{"compound": "gas-phase dissociation SeH(SMe) → Se(SMe) + H", "method": "CCSD(T)//ωB97X-D3(BJ)", "remark": "not checked against measurements", "bond dissociation energy D_0 [eV]": 2.78}
{"compound": "electron-induced cleavage of a free SnH2(CO) molecule into neutral SnH2, the CO⁺ fragment ion and 2 outgoing electrons", "method": "B2GP-PLYP-D3(BJ)//ωB97X-D3(BJ)", "remark": "not checked against measurements", "thermochemical reaction threshold ΔE(0 K) [eV]": 14.47}
{"compound": "polar orthorhombic (space group No. 29) Hf0.5Zr0.5O2 co-substituted with Gd (6.25% of cation sites) and Sc (6.25% of cation sites) plus compensating O-site vacancies (3.12% of O sites)", "system": "unstressed, one Hf14Zr14Gd2Sc2O62 special quasi-random structure, single-domain, long axis labelled 1, positive 3 along the polarization relative to the fluorite parent phase", "method": "GGA-PBEsol", "remark": "not checked against measurements; the polar phase is strongly distorted", "piezoelectric coefficient e31 [C/m2]": 0.91, "piezoelectric coefficient e32 [C/m2]": -0.38, "piezoelectric coefficient e15 [C/m2]": 0.34, "piezoelectric coefficient e24 [C/m2]": 0.99}
{"compound": "ZnS", "space_group": "F-43m", "system": "intrinsic stacking fault on (111), under 2% tensile biaxial strain in the plane, repeated every 52 Å", "method": "HSE06 on r2SCAN geometries", "remark": "not checked against measurements; a shift away from the gap comes only from the repetition", "calculated BGN [eV]": -0.016, "valence-band offset relative to the perfect crystal (positive when the edge is higher) [eV]": -0.006, "CBM shift relative to the perfect crystal [eV]": 0.010}